Calculated properties

| formula | space group | method | adsorption energy of the undissociated CO molecule with the r²SCAN meta-GGA [eV] |
|---|---|---|---|
| (101) monoclinic V<sub>2</sub>AsSe surface | P2<sub>1</sub>/m, No. 11 | r²SCAN | -1.98 |